Computed values

hydrogenated amorphous silicon carbonitride (a-SiCN:H, 39 at.% H, Si36N22C28H54 cell), reaction Si-H + H2S → Si-SH + H2 of one molecule with one Si-H bond, mean over 3 typical bonds / r2SCAN on r2SCAN+rVV10 geometries (remark: barely checked against measurements; the glass is a bond-switching model; probably about 0.2 eV too low, to judge by coupled cluster on molecules) / ΔE‡ (relative to the separated gas molecule and glass) 2.11 eV / E_TS − E(lowest state of the molecule beside the bond) 2.21 eV
freestanding HfO2 membrane with (101) faces and 6 cation layers, derived from the tetragonal P42/nmc polymorph, indexed on a 3.6 × 3.6 × 5.2 Å cell, 1×2 cell, bare, doped with 2 Y for Hf and 1 O vacancy per 89 Å² cell, dopants in the second cation layer / r2SCAN+rVV10 (remark: this method missed its lab check; the doped film is only metastable; the doped film is only metastable with the dopants in the middle) / ΔE_seg of Y from the middle of the slab (favorable if < 0) -0.583 eV per Y
monoclinic HfO2 (P21/c), Sn on Hf's site next to a vacancy of O, on the O site with 3 Hf neighbours at a mean 2.08 Å, net spin 0 μB at charge +2 and 1 μB at charge +1, in a metastable form at charge +2 / DD-r2SCAN (remark: one charge is never the lowest (negative U); such barriers missed their lab check, and real ones can be far lower) / E_b (Marcus), electron capture, q = +2 0.34 eV
the second transition state in the aqueous cleavage of the Si-O bond of SiF3-OSiH3 (a cluster model of SiO2) by HF with H3O⁺, 3 further explicit waters, etchant at 1 mol/L, its parts already together, associative path; at this point: H transfer / B3LYP-D4/C-PCM / Si–O distance to the leaving group 1.803 Å / imaginary frequency magnitude 435 cm⁻¹
HNEt2 adsorbed on Si(100)-(2×1), with one Cl on each dimer atom, coverage 0.85 per nm², intact / RPBE-D3//r2SCAN+rVV10 (remark: not checked against measurements) / adsorption energy, negative when adsorption is favourable -0.32 eV
bare Mo(110) versus methylated amorphous SiO2 (a model of SiOCH), with 2.8 Si-CH3 and 1.4 OH per nm², initial uptake of MoCl5 after the inhibitor (dimethylamino)trimethylsilane (100 Pa; a full layer wherever it stays), precursor at 10 Pa / transition-state theory on r2SCAN+rVV10 (no better than guessing on published processes) (remark: this method missed its lab check on sticking probabilities; first steps on ideal surfaces, not a film's selectivity; one patch of a glass that a learned potential made; the slab may have a lower form; this approach missed its lab check on selectivity; uptake on Mo(110) may be too high) / base-10 logarithm of the uptake rate on Mo(110) relative to SiOCH at 250 °C 18.3 / base-10 logarithm of the uptake rate on Mo(110) relative to SiOCH at 400 °C 15.3 / base-10 logarithm of the uptake rate on Mo(110) relative to SiOCH at 550 °C 13.3
alpha-Al2O3, F substituting for O (FO), charge 0, spin 1/2, about C2 symmetry, nucleus: O with 4 Al at 1.87 to 1.99 Å, 1.89 Å from the atom with the most spin, mean of 2 alike / PBEsol on HSE06 geometries (remark: this charge is never the stable one) / isotropic part of the ¹⁷O hyperfine tensor -59.1 MHz / anisotropic ¹⁷O hyperfine coupling constant b (A∥ = a + 2b) -2.04 MHz / eQV_zz/h at the ¹⁷O nucleus 2.67 MHz / atomic spin population (Voronoi partitioning) 0.022 electrons
parallel bilayer of HfS2 on ZrS2 midway between AbC AbC and AbC BcA stacking, sites lettered from the bottom, anions in capitals, strained to a common lattice / rev-vdW-DF2 (remark: not checked against measurements) / ΔV (top vacuum − bottom vacuum) 28.5 mV
amorphous SiO2 with 4.1 OH/nm², reaction O-H* + MoOF4 → O-MoOF3* + HF, 1.45 nm² cell, gas at 10 Pa / transition-state theory on HSE06-D3(BJ)//r2SCAN+rVV10 (remark: r2SCAN+rVV10 missed its lab check on sticking probabilities; one patch of a glass that a learned potential made; the slab has a lower form) / Arrhenius activation energy referenced to the adsorbed state at 250 °C 0.36 eV / log10(k/s⁻¹) from the adsorbed state at 250 °C 9.0 / log10(k_rev/s⁻¹) at 250 °C 11.1 / log10 of the reaction probability at 250 °C -0.2
amorphous Ta2O5 with 4.7 OH/nm², tricarbonyl(trimethylenemethane)ruthenium adsorbed on a full inhibitor layer of trimethoxy(propyl)silane (bound by Si(nPr)(OMe)3 + H* → SiC5H13O2* + CH4O; 1.6 per nm²), 1.27 nm² cell / transition-state theory on r2SCAN+rVV10 (remark: not checked against measurements; one patch of a glass that a learned potential made; the slab has a lower form; with estimated vibrations) / Arrhenius E_a for molecular desorption at 250 °C 0.58 eV / log10 of the desorption prefactor of the molecularly adsorbed species in s⁻¹ at 250 °C 17.6 / decadic logarithm of the molecular desorption rate constant in s⁻¹ at 150 °C 10.6 / decadic logarithm of the molecular desorption rate constant in s⁻¹ at 250 °C 11.9 / decadic logarithm of the molecular desorption rate constant in s⁻¹ at 350 °C 12.8
(22-43)[1-100] symmetric tilt GB in hcp Os / r2SCAN / smallest distance between two Os atoms 2.40 Å
Mg at the grain boundary of a Σ3 (112)[1-10] symmetric tilt bicrystal of fcc Al, substituting for Al, 5.12 solute atoms per nm² / r2SCAN + Landauer transport (remark: this method missed its lab check on pure metals' clean boundaries; the solute changed the boundary's structure; may not be converged) / solute-induced increase in specific grain boundary resistance 0.014 fΩ m² / RA product 0.353 fΩ m² / ⟨R⟩, average electron reflection probability 33.3 % / areal Landauer conductance 0.9446 ×10¹⁵ S/m²
amorphous In-Ga-Zn-O (In:Ga:Zn = 4:2:3), Zn atom (neighbours O at 1.92, 1.97 and 2.04 Å; H at 1.74 Å; nearest metal Zn at 3.02 Å; 1.74 Å from the defect) at an O vacancy holding one H (charge -1; as H on metal; the missing O was bonded to 2 In and 2 Zn; nearest metals Zn at 1.8 Å, Zn at 1.9 Å, In at 2.1 Å, In at 2.5 Å and Zn at 3.6 Å) / LAK on r2SCAN geometries (remark: such values missed their lab check; a learned potential made the glass; it may ionize in a larger cell; metals trap two of the electrons, and in HSE06 such forms are almost never as stable as charge +1; the sign means little, as η is near 1) / ⁶⁷Zn C_Q -15.1 MHz / η (EFG) 0.95
freestanding Hf0.5Zr0.5O2 membrane with (001) faces and 4 cation layers, derived from the tetragonal P42/nmc polymorph, indexed on a 3.6 × 3.6 × 5.2 Å cell, Hf and Zr in alternate planes, with 2 H2O taken up on each face per 26 Å² cell / HSE06 on r2SCAN+rVV10 geometries (remark: the same calculation in r2SCAN+rVV10 missed its lab check; it may have no barrier to the lower form; only metastable) / surface energy (mean of both faces, relative to the crystal and free H2O at 0 K) 0.12 J/m² / ΔE per adsorbed H2O with respect to the clean film (negative when adsorption is favored) -0.931 eV
surface reaction SiIN(C(CH3)(NCH(CH3)2))(CH(CH3)2)(ads) → SiN(C(CH3)(NCH(CH3)2))(CH(CH3)2)(ads) + I(ads) on CoSi(100) with Co/Si termination / harmonic transition-state theory on r2SCAN+rVV10//rev-vdW-DF2 (remark: the same calculation in rev-vdW-DF2 missed its lab check on barriers; the slab's lower magnetic state isn't used) / log10 of the forward rate constant in s⁻¹ at 200 °C 11.0 / log10 of the forward rate constant in s⁻¹ at 300 °C 11.3 / log10 of the forward rate constant in s⁻¹ at 400 °C 11.6 / base-10 logarithm of the per-site reverse rate constant in s⁻¹ at 300 °C and unit coverages 11.6
clean InN(10-10) surface, reaction Ga(CH3)3(g) → Ga(CH3)2* + CH3* (dissociative adsorption; Ga(CH3)2 goes to the N atom and CH3 to the In atom) at two bonded surface atoms (bare In and bare N), 1.61 nm² cell / r2SCAN+rVV10 (remark: not checked against measurements) / binding energy before reaction (negative if bound) -1.93 eV / reaction energy from separated reactants to product -2.57 eV
SiH3Cl* → SiH3* + Cl* on Mo(111) / optB88-vdW//rev-vdW-DF2 (remark: not checked against measurements) / Δ_rE for separately adsorbed species -1.91 eV
a-InGaZnO4 (cooling rate 3 K/ps), Zn atom (neighbours O at 2.01, 2.02, 2.36 and 2.50 Å; H at 1.53 Å; nearest metal Ga at 2.80 Å; 1.53 Å from the defect) at an O vacancy holding two H (charge 0; as two H on metals; the missing O was bonded to 2 In and 1 Ga; nearest metals Ga at 1.9 Å, In at 2.0 Å, In at 2.5 Å, Zn at 3.1 Å and Ga at 3.4 Å) / LAK ΔSCF on r2SCAN geometries (remark: not checked against measurements; a learned potential made the glass) / ΔBE(Zn 2p) relative to the Zn mean in the defect-free film -0.07 eV
interstitial H near the interface of HfO2 on In-terminated InP(001), 0.1 Å into the amorphous HfO2 from interface 2, the lower cation-terminated (001) face of InP against HfO2, bonded to 1 O at charge +1, bonded to 1 O at charge -1, Fermi level at the VBM of InP, against H2 molecules / r2SCAN (remark: one site in one model; includes a wider rearrangement of the stack; the H stays a proton, with its electrons on the stack's own atoms; not checked against measurements) / formation energy (q = -1) 1.16 eV
Σ99 (557)[1-10] symmetric tilt grain boundary in fcc Ir / r2SCAN + Landauer transport (remark: this method missed its lab check; a lower structure may exist) / RA product 0.568 fΩ m² / ⟨R⟩, average electron reflection probability 52.2 % / areal Landauer conductance 0.9180 ×10¹⁵ S/m²
DEA reaction of an isolated As(SiH3) molecule yielding As⁻ and neutral SiH3 / ωB97M-V//ωB97X-D3(BJ) (remark: not checked against measurements) / thermodynamic energy threshold E_thr at 0 K 1.68 eV
gas-phase reaction MoCp2 + SiH3OH → MoH(OSiH3)Cp2, second reactant: a molecular model of a lone silanol, in its smallest model; surface modeled: silica / ωB97X-D3(BJ) / Hirshfeld partial charge on Mo in the reaction product 0.51 e
Si(OSiH3)F2-OSiH3 + HF2⁻ + NH4⁺ reaction (aqueous, Si-O cleavage, SiO2 cluster model), 3 further explicit waters, etchant at 1 mol/L, its parts already together, associative path / ωB97M-V/SMD//B3LYP-D4 (remark: this method missed its lab check) / product-complex free energy at 25 °C, referenced to the free reactants -6.6 kJ mol⁻¹
[Fe(H3SiO4)(OH)(H2O)4]⁺ in aqueous solution, octahedral, sextet, ligand bound by 1 O, protonated at O ×3; ligand, in any protonation state: silicate / B3LYP-D4/C-PCM with no outer waters / highest harmonic vibrational frequency 3818 cm⁻¹
bare Si0.5Ge0.5(100), with buckled dimers (p(2×2)), one impact of a neutral 25 eV Ar atom, incident along the normal, on a line that passes 0.80 Å from Ge at the top and 1.81 Å from Ge 1.5 Å below the top, slab at 0 K, depths below the host's highest atom, negative above it / r2SCAN molecular dynamics (remark: one trajectory, not a mean) / E_k(slab) after 226.4 fs 5.69 eV
the gas-phase reaction SiMe3(NEt2) + H2O → SiMe2(NEt2)(OH) + CH4 / ωB97M(2)//PBE0-D3(BJ) / enthalpy of reaction at 298 K -113.2 kJ mol⁻¹
CuAu-I Ga0.5Al0.5As, O substituting for As (OAs), an ordered alloy / DD-RSH-CAM (remark: this method missed its lab check) / highest stable charge q 1 e / minimum stable charge state -1 e
amorphous In-Ga-Zn-O (In:Ga:Zn = 3:2:1), O atom (bonded to 2 In and 1 Zn; 3.33 Å from the defect) at interstitial H (charge +1; as a hydroxyl; nearest metals Ga at 2.4 Å, In at 2.6 Å, Zn at 2.6 Å, Ga at 2.8 Å and In at 3.1 Å) / HSE06 on r2SCAN geometries (remark: such values missed their lab check; a learned potential made the glass) / NQCC C_Q for ¹⁷O 6.03 MHz
amorphous In-Ga-Zn oxide (In:Ga:Zn = 2:2:1), O atom (bonded to 2 In and 1 Ga; 3.55 Å from the defect) at interstitial H (charge -1; as a hydroxyl; nearest metals Zn at 2.5 Å, In at 2.6 Å, In at 2.6 Å, Zn at 2.9 Å and Ga at 3.0 Å) / r2SCAN (remark: not checked against measurements; a learned potential made the glass; metals trap two of the electrons, and in HSE06 such forms are almost never as stable as charge +1; includes a lasting rearrangement of the glass; without the cell's charged background, about 0.2 eV higher per unit of positive charge; with the core hole its sign may differ) / initial-state contribution to the O 1s binding energy shift from the average over O atoms in the defect-free film -0.38 eV / initial-state O 1s core-level binding energy shift relative to the same atom in the defect-free structure -0.12 eV
clean Si(001)-(2×1) surface, reaction Si2H6(g) → Si2H5* + H* (dissociative adsorption; Si2H5 goes to the Si atom and H to the As atom) at the two atoms of one dimer (bare Si and bare As), 2.36 nm² cell / transition-state theory on HSE06-D3(BJ)//r2SCAN+rVV10 (remark: r2SCAN+rVV10 missed its lab check on barriers; a lower path may exist; its electronic state is in doubt) / log10 of the reaction rate per free site in s⁻¹ from the gas at 1 Torr and 400 °C -0.6 / log10 of the reaction rate per free site in s⁻¹ from the gas at 1 Torr and 600 °C 0.1 / log10 of the reaction rate per free site in s⁻¹ from the gas at 1 Torr and 800 °C 0.5 / log10 of the reaction rate per free site in s⁻¹ from the gas at 1 Torr and 1000 °C 0.9 / log10 of the surface reaction rate constant in s⁻¹, starting from the adsorbed state, at 400 °C 4.1 / log10 of the surface reaction rate constant in s⁻¹, starting from the adsorbed state, at 600 °C 6.0
indium gallium oxide (amorphous, 1 In per 5 Ga), O atom (bonded to 3 Ga; 3.33 Å from the defect) at an O vacancy holding two H (charge +2; as one H on metal and a hydroxyl; the missing O was bonded to 3 Ga; nearest metals Ga at 2.0 Å, Ga at 2.2 Å, Ga at 2.6 Å, Ga at 3.2 Å and Ga at 3.4 Å) / r2SCAN (remark: not checked against measurements; a learned potential made the glass; without the cell's charged background, about 0.2 eV higher per unit of positive charge; with the core hole its sign may differ) / initial-state contribution to the O 1s binding energy shift from the average over O atoms in the defect-free film -0.07 eV / initial-state O 1s core-level binding energy shift relative to the same atom in the defect-free structure -0.40 eV
Mg-Hf co-doped h-BN-like GaN (16.7% Mg, 16.7% Hf of cation sites), constrained to be planar, stress-free, one quasi-random Ga32Mg8Hf8N48 cell / PBEsol (remark: not checked against measurements) / unit-cell dimension a 3.434 Å / c-axis lattice constant 4.575 Å